Computed values

Zn2Cd2TeSe3 (space group No. 5) / TASK / calculated Eg^dir − Eg (TASK) 0.00 eV
Ni5ErH6 (space group No. 156) / r2SCAN / E_form -0.21 eV atom⁻¹